Calculated properties

first transition state for cleavage of the Si–Sn bond in the SiGeSn cluster model SiH$_2$(OH)-SnH$_3$ by HF$_2$⁻ in aqueous solution, 3 further explicit waters, etchant at 1 mol/L, direct path with no adduct; at this point: Si-F forms, Si-Sn breaks and 2 H transfers by B3LYP-D4/C-PCM => length of the Si–Sn bond to the leaving group 2.634 Å, imaginary frequency magnitude 255 cm⁻¹, d(Si–F) of the forming bond 2.340 Å, angle of the bond being formed to the leaving-group bond 175 deg